amorphous oxide of Ga and Zn in the atomic ratio 1:2, O atom (bonded to 1 Ga and 3 Zn; 2.73 Å from the defect) at interstitial H (charge -1; as H on metal; nearest metals Zn at 1.6 Å, Zn at 1.7 Å, Zn at 2.3 Å, Zn at 2.5 Å and Ga at 2.9 Å); HSE06 on r2SCAN geometries (remark: such values missed their lab check; a learned potential made the glass; usually not the lowest form at this charge); C_Q (e²qQ/h) of ¹⁷O -3.02 MHz
a-In–Ga–Zn–O with cation ratio In:Ga:Zn = 3:1:1, O atom (bonded to 2 In and 1 Zn; to 2 In and 2 Zn without the defect; 2.29 Å from the defect) at interstitial H (charge +1; as a hydroxyl; nearest metals Zn at 2.3 Å, Zn at 2.5 Å, In at 2.6 Å, In at 2.8 Å and In at 2.8 Å); LAK on r2SCAN geometries (remark: such values missed their lab check; a learned potential made the glass; includes a lasting rearrangement of the glass); C_Q (e²qQ/h) of ¹⁷O -4.56 MHz
amorphous oxide of In and Ga in the atomic ratio 1:5, O atom (bonded to 1 In and 2 Ga at 1.88 to 2.08 Å), quenched, defect-free, sample ID 4; r2SCAN meta-GGA (remark: such values missed their lab check; a learned potential made the glass); C_Q (e²qQ/h) of ¹⁷O 4.05 MHz; quadrupole asymmetry parameter η 0.03
amorphous Ga2O3, O atom (bonded to 3 Ga; 2.72 Å from the defect) at an O vacancy holding two H (charge +2; as one H on metal and a hydroxyl; the missing O was bonded to 3 Ga; nearest metals Ga at 1.8 Å, Ga at 1.9 Å, Ga at 2.3 Å, Ga at 3.0 Å and Ga at 3.7 Å); HSE06 on r2SCAN geometries (remark: such values missed their lab check; a learned potential made the glass); C_Q (e²qQ/h) of ¹⁷O 4.91 MHz
a-In–Ga–Zn–O with cation ratio In:Ga:Zn = 1:4:1, O atom (bonded to 1 In, 1 Ga and 2 Zn; 3.60 Å from the defect) at an O vacancy with one H 3.1 Å away (charge -1; as H on metal; the missing O was bonded to 3 Ga; the metals nearest to the vacant site are Ga at 1.6 Å, Ga at 2.3 Å, Ga at 2.6 Å, Ga at 3.0 Å and Zn at 3.2 Å); r2SCAN meta-GGA (remark: such values missed their lab check; a learned potential made the glass; it may ionize in a larger cell; metals trap two of the electrons, and in HSE06 such forms are almost never as stable as charge +1; includes a lasting rearrangement of the glass); C_Q (e²qQ/h) of ¹⁷O 2.65 MHz; quadrupole asymmetry parameter η 0.39
amorphous oxide of In and Zn in the atomic ratio 2:1, O atom (bonded to 4 In at 2.11 to 2.24 Å) (the lower in coupling of 2 such), quenched, defect-free, sample ID 7; HSE06 on r2SCAN geometries (remark: such values missed their lab check; a learned potential made the glass); C_Q (e²qQ/h) of ¹⁷O 1.59 MHz
amorphous oxide of Ga and Zn in the atomic ratio 5:1, O atom (bonded to 2 Ga and 1 Zn at 1.86 to 1.94 Å), quenched, defect-free, sample ID 3; r2SCAN meta-GGA (remark: such values missed their lab check; a learned potential made the glass); C_Q (e²qQ/h) of ¹⁷O 4.37 MHz; quadrupole asymmetry parameter η 0.32
amorphous In-Ga-Zn oxide (In:Ga:Zn = 2:1:2), O atom (bonded to 2 In and 1 Zn; to 3 In and 1 Zn without the defect; 3.62 Å from the defect) at an O vacancy (charge 0; the missing O was bonded to 2 In and 2 Ga; nearest metals In at 1.9 Å, Ga at 2.1 Å, Ga at 2.2 Å, In at 2.4 Å and Zn at 2.9 Å); r2SCAN meta-GGA (remark: such values missed their lab check; a learned potential made the glass; it may ionize in a larger cell); C_Q (e²qQ/h) of ¹⁷O 5.07 MHz; quadrupole asymmetry parameter η 0.26
amorphous In-Ga-Zn oxide (In:Ga:Zn = 1:1:4), O atom (bonded to 2 In and 2 Zn; 2.84 Å from the defect) at an O vacancy holding two H (charge +2; as one H on metal and a hydroxyl; the missing O was bonded to 2 In and 2 Zn; nearest metals In at 1.9 Å, Zn at 2.1 Å, Zn at 2.2 Å, Ga at 3.1 Å and In at 3.2 Å); HSE06 on r2SCAN geometries (remark: such values missed their lab check; a learned potential made the glass); C_Q (e²qQ/h) of ¹⁷O 2.15 MHz
amorphous oxide of Ga and Zn in the atomic ratio 1:5, O atom (bonded to 1 Ga and 3 Zn; to 1 Ga and 2 Zn without the defect; 2.59 Å from the defect) at an O vacancy holding two H (charge +2; as one H on metal and a hydroxyl; the missing O was bonded to 1 Ga and 3 Zn; nearest metals Ga at 1.7 Å, Zn at 2.1 Å, Zn at 2.1 Å, Zn at 2.3 Å and Zn at 3.4 Å); LAK on r2SCAN geometries (remark: such values missed their lab check; a learned potential made the glass); C_Q (e²qQ/h) of ¹⁷O -1.39 MHz
amorphous In-Ga-Zn oxide (In:Ga:Zn = 2:1:1), O atom (bonded to 3 In and 1 Ga at 2.02 to 2.29 Å), defect-free, quenched sample 8; r2SCAN meta-GGA (remark: such values missed their lab check; a learned potential made the glass; the sign means little, as η is near 1); C_Q (e²qQ/h) of ¹⁷O 2.10 MHz; quadrupole asymmetry parameter η 0.91
a-In–Ga–Zn–O with cation ratio In:Ga:Zn = 2:1:3, O atom (bonded to 1 In, 1 Ga and 1 Zn; 2.81 Å from the defect) at interstitial H (charge -1; as H on metal; nearest metals Ga at 1.6 Å, In at 2.1 Å, In at 2.9 Å, Zn at 3.4 Å and Ga at 3.7 Å); HSE06 on r2SCAN geometries (remark: such values missed their lab check; a learned potential made the glass; usually not the lowest form at this charge; includes a lasting rearrangement of the glass); C_Q (e²qQ/h) of ¹⁷O 5.00 MHz
a-In–Ga–Zn–O with cation ratio In:Ga:Zn = 2:3:1, O atom (bonded to 2 In and 1 Ga; 2.46 Å from the defect) at an O vacancy holding one H (charge -1; as H on metal; the missing O was bonded to 3 In and 1 Ga; nearest metals Ga at 2.0 Å, In at 2.3 Å, In at 2.3 Å, In at 2.4 Å and Ga at 2.8 Å); HSE06 on r2SCAN geometries (remark: such values missed their lab check; a learned potential made the glass; it may ionize in a larger cell; metals trap two of the electrons, and in HSE06 such forms are almost never as stable as charge +1; includes a lasting rearrangement of the glass; the sign means little, as η is near 1); C_Q (e²qQ/h) of ¹⁷O -2.43 MHz
amorphous oxide of In and Zn in the atomic ratio 5:1, O atom (bonded to 3 In at 2.11 to 2.15 Å), quenched, defect-free, sample ID 3; HSE06 on r2SCAN geometries (remark: such values missed their lab check; a learned potential made the glass); C_Q (e²qQ/h) of ¹⁷O 5.21 MHz
amorphous In-Zn oxide (In:Zn = 1:3), O atom (of a hydroxyl; neighbours Zn at 2.04 Å (which has 4 O), Zn at 2.05 Å (4 O), In at 2.21 Å (6 O); H at 1.005 Å; 1.01 Å from the defect) at interstitial H (charge +1; as a hydroxyl; nearest metals Zn at 2.3 Å, Zn at 2.4 Å, In at 2.7 Å, Zn at 2.9 Å and Zn at 3.2 Å); LAK on r2SCAN geometries (remark: such values missed their lab check; a learned potential made the glass; includes a lasting rearrangement of the glass); C_Q (e²qQ/h) of ¹⁷O -4.11 MHz; quadrupole asymmetry parameter η 0.41
amorphous In-Ga-Zn oxide (In:Ga:Zn = 1:3:6), O atom (bonded to 1 Ga and 3 Zn; 3.71 Å from the defect) at an O vacancy with one H 3.6 Å away (charge -1; as H on metal; the missing O was bonded to 4 Zn; the metals nearest to the vacant site are Zn at 1.6 Å, In at 1.6 Å, Zn at 1.9 Å, Zn at 3.3 Å and Zn at 3.5 Å); r2SCAN meta-GGA (remark: such values missed their lab check; a learned potential made the glass; metals trap two of the electrons, and in HSE06 such forms are almost never as stable as charge +1); C_Q (e²qQ/h) of ¹⁷O 2.51 MHz; quadrupole asymmetry parameter η 0.70
amorphous oxide of In and Zn in the atomic ratio 1:5, O atom (bonded to 2 In and 1 Zn; 3.83 Å from the defect) at interstitial H (charge -1; as H on metal; nearest metals In at 1.8 Å, Zn at 2.7 Å, In at 2.8 Å, Zn at 2.9 Å and Zn at 2.9 Å); r2SCAN meta-GGA (remark: such values missed their lab check; a learned potential made the glass; usually not the lowest form at this charge; includes a lasting rearrangement of the glass); C_Q (e²qQ/h) of ¹⁷O 4.66 MHz; quadrupole asymmetry parameter η 0.55
a-In–Ga–Zn–O with cation ratio In:Ga:Zn = 1:2:1, O atom (bonded to 1 In and 2 Ga; 3.10 Å from the defect) at an O vacancy with one H 3.3 Å away (charge -1; as H on metal; the missing O was bonded to 2 Ga and 1 Zn; the metals nearest to the vacant site are In at 1.5 Å, Ga at 1.8 Å, Zn at 2.1 Å, In at 3.2 Å and Ga at 3.3 Å); LAK on r2SCAN geometries (remark: such values missed their lab check; a learned potential made the glass; metals trap two of the electrons, and in HSE06 such forms are almost never as stable as charge +1); C_Q (e²qQ/h) of ¹⁷O 4.12 MHz
amorphous oxide of In and Ga in the atomic ratio 2:1, O atom (bonded to 1 In and 2 Ga; 2.90 Å from the defect) at an O vacancy holding one H (charge -1; as H on metal; the missing O was bonded to 1 In and 2 Ga; nearest metals Ga at 1.8 Å, Ga at 2.0 Å, In at 2.4 Å, Ga at 2.8 Å and In at 3.1 Å); r2SCAN meta-GGA (remark: such values missed their lab check; a learned potential made the glass; it may ionize in a larger cell; metals trap two of the electrons, and in HSE06 such forms are almost never as stable as charge +1); C_Q (e²qQ/h) of ¹⁷O 5.05 MHz; quadrupole asymmetry parameter η 0.55
amorphous InGaZnO4, O atom (bonded to 3 Ga; 2.63 Å from the defect) at an O vacancy holding one H (charge -1; as H on metal; the missing O was bonded to 1 In, 2 Ga and 1 Zn; nearest metals Zn at 1.9 Å, Ga at 1.9 Å, In at 2.5 Å, Ga at 2.9 Å and Ga at 3.1 Å); LAK on r2SCAN geometries (remark: such values missed their lab check; a learned potential made the glass; it may ionize in a larger cell; metals trap two of the electrons, and in HSE06 such forms are almost never as stable as charge +1; includes a lasting rearrangement of the glass); C_Q (e²qQ/h) of ¹⁷O 5.26 MHz
a-In–Ga–Zn–O with cation ratio In:Ga:Zn = 3:2:1, O atom (bonded to 3 In and 1 Ga; 3.64 Å from the defect) at an O vacancy (charge +2; the missing O was bonded to 3 In and 1 Ga; nearest metals In at 2.3 Å, In at 2.4 Å, Ga at 2.4 Å, In at 2.5 Å and Ga at 3.7 Å); LAK on r2SCAN geometries (remark: such values missed their lab check; a learned potential made the glass); C_Q (e²qQ/h) of ¹⁷O 4.11 MHz
amorphous oxide of In and Ga in the atomic ratio 1:2, O atom (bonded to 2 In and 2 Ga; 2.55 Å from the defect) at an O vacancy (charge +2; the missing O was bonded to 1 In and 2 Ga; nearest metals Ga at 2.1 Å, Ga at 2.4 Å, Ga at 2.8 Å, In at 3.2 Å and Ga at 3.4 Å); HSE06 on r2SCAN geometries (remark: such values missed their lab check; a learned potential made the glass; includes a lasting rearrangement of the glass); C_Q (e²qQ/h) of ¹⁷O -3.71 MHz
amorphous Ga-Zn oxide (Ga:Zn = 1:1), O atom (of a hydroxyl; neighbours Ga at 1.93 Å (which has 5 O), Zn at 2.02 Å (5 O), Zn at 2.14 Å (4 O); H at 0.983 Å; 0.98 Å from the defect) at interstitial H (charge +1; as a hydroxyl; nearest metals Zn at 2.3 Å, Ga at 2.6 Å, Ga at 2.6 Å, Zn at 2.6 Å and Zn at 2.7 Å); r2SCAN meta-GGA (remark: such values missed their lab check; a learned potential made the glass); C_Q (e²qQ/h) of ¹⁷O -5.44 MHz; quadrupole asymmetry parameter η 0.47
amorphous In-Ga-Zn oxide (In:Ga:Zn = 4:1:1), O atom (bonded to 4 In; 2.76 Å from the defect) at an O vacancy holding one H (charge -1; as H on metal; the missing O was bonded to 4 In; nearest metals In at 1.6 Å, In at 2.0 Å, In at 2.3 Å, In at 2.7 Å and In at 3.8 Å); LAK on r2SCAN geometries (remark: such values missed their lab check; a learned potential made the glass; it may ionize in a larger cell; metals trap two of the electrons, and in HSE06 such forms are almost never as stable as charge +1); C_Q (e²qQ/h) of ¹⁷O 2.95 MHz
a-In–Ga–Zn–O with cation ratio In:Ga:Zn = 5:1:3, O atom (bonded to 3 In and 1 Zn; 3.24 Å from the defect) at an O vacancy (charge +2; the missing O was bonded to 2 In and 2 Zn; nearest metals Zn at 2.4 Å, In at 2.6 Å, Zn at 2.6 Å, In at 2.7 Å and In at 3.3 Å); r2SCAN meta-GGA (remark: such values missed their lab check; a learned potential made the glass; includes a lasting rearrangement of the glass); C_Q (e²qQ/h) of ¹⁷O 1.61 MHz; quadrupole asymmetry parameter η 0.88
a-In–Ga–Zn–O with cation ratio In:Ga:Zn = 10:1:1, O atom (bonded to 3 In and 1 Ga; 3.37 Å from the defect) at an O vacancy with one H 3.6 Å away (charge -1; as H on metal; the missing O was bonded to 3 In and 1 Zn; the metals nearest to the vacant site are In at 1.7 Å, In at 2.0 Å, In at 2.3 Å, In at 3.5 Å and In at 3.9 Å); HSE06 on r2SCAN geometries (remark: such values missed their lab check; a learned potential made the glass; it may ionize in a larger cell; metals trap two of the electrons, and in HSE06 such forms are almost never as stable as charge +1); C_Q (e²qQ/h) of ¹⁷O 3.88 MHz
amorphous In2O3, O atom (bonded to 4 In; 3.36 Å from the defect) at an O vacancy (charge 0; the missing O was bonded to 4 In; nearest metals In at 2.0 Å, In at 2.1 Å, In at 2.3 Å, In at 2.8 Å and In at 3.4 Å); HSE06 on r2SCAN geometries (remark: such values missed their lab check; a learned potential made the glass; the structure isn't a minimum in HSE06; it may ionize in a larger cell); C_Q (e²qQ/h) of ¹⁷O -1.52 MHz
amorphous In-Ga oxide (In:Ga = 3:1), O atom (bonded to 3 In; 1.54 Å from the defect) at interstitial H (charge -1; as a hydroxyl; nearest metals Ga at 2.3 Å, In at 2.7 Å, In at 2.8 Å, In at 2.9 Å and In at 3.1 Å); LAK on r2SCAN geometries (remark: such values missed their lab check; a learned potential made the glass; metals trap two of the electrons, and in HSE06 such forms are almost never as stable as charge +1; includes a lasting rearrangement of the glass); C_Q (e²qQ/h) of ¹⁷O 4.47 MHz
a-In–Ga–Zn–O with cation ratio In:Ga:Zn = 1:3:2, O atom (bonded to 1 In, 1 Ga and 1 Zn; 2.91 Å from the defect) at an O vacancy with one H 3.6 Å away (charge -1; as H on metal; the missing O was bonded to 1 Ga and 3 Zn; the metals nearest to the vacant site are Zn at 1.2 Å, Ga at 1.6 Å, Zn at 2.4 Å, Ga at 3.0 Å and Ga at 3.5 Å); HSE06 on r2SCAN geometries (remark: such values missed their lab check; a learned potential made the glass; metals trap two of the electrons, and in HSE06 such forms are almost never as stable as charge +1); C_Q (e²qQ/h) of ¹⁷O 6.43 MHz